First-principles data

LDA on r2SCAN+rVV10 geometries run on slab model of the monoclinic ZrO2 (-111) surface (P21/c, free-standing, 6 cation layers), clean film with 1 Mg on the Zr sublattice and 1 O vacancy per cell (A = 44 Å²), Mg in the cation layer nearest the vacuum (remark: not checked against measurements) finished: energy of solution of Mg from B1 MgO, releasing monoclinic ZrO2 = 0.350 eV per Mg, E_vac offset change vs. undoped film (dopant-side face − far face) = -0.24 eV